SCAN predicts that LaRh6Sn4 (P-6m2) has a DOS within ~0.4 eV of E_F of 0.458 states/eV per atom.

DFT (r2SCAN) predicts that Hf9InGa26 (I-4m2, #119) has a DOS within ~0.4 eV of E_F of 0.254 states/eV per atom.

r²SCAN+rVV10 predicts that Zn_Cu in La2AuCu2 (P4/mbm, #127) (1 in 12) has a DOS within ~0.4 eV of E_F of 0.757 states/eV per atom.

DFT (r2SCAN) gives a TaRh2Zn(100) slab (I4/mmm, #139) (6.1 Å film) a DOS within ~0.2 eV of E_F of 0.978 states/eV per atom.

DFT (PBEsol) gives a MgSeO4(100) slab (I-4, #82) (13.5 Å film) a surface energy γ of 0.37 J m-2.

hybrid DFT (HSE06) predicts that Cs2ReFBr5 (I4mm) (remark: not the ground state) has a calculated largest gap near E_F of 2.665 eV, a calculated ε(lowest unoccupied) − ε(highest occupied) of 2.665 eV and a largest on-site spin moment of 2.653 Bohr magnetons.

rev-vdW-DF2 gives a neutral S vacancy (site 5 of 7) in Mo4S7Se (P3m1) (36-atom cell, from the pure elements) an E_f of 3.22 eV.

DFT (r2SCAN) predicts that MgYNiCu (F-43m, #216) has a lattice parameter along the a axis of 6.528 angstrom, a density of 5.623 g/cm³, a mean NN distance of 2.827 angstrom and a shortest interatomic distance of 2.827 angstrom.

hybrid DFT (HSE06) predicts that Ba2TbNbO6 (I4/m, #87) has a calculated band-gap energy of 3.35 eV.

SevenNet-l3i5 (machine-learned potential) predicts that an In2BSb3(100) slab (I-4m2, #119) (6.4 Å film) has a surface energy γ of 0.34 J m-2.

r²SCAN+D3(BJ) gives a free-standing 2D crystal of ordered Hf0.75Ti0.25Bi (Pmmn, #59) (1 layer) (remark: doubtful) a DOS within ~0.2 eV of E_F of 0.490 states/eV per atom.

MACE-MPA-0 (machine-learned potential) predicts that Hf2AuSi2 (P4/mbm) has a V/N of 17.1 Å³/atom.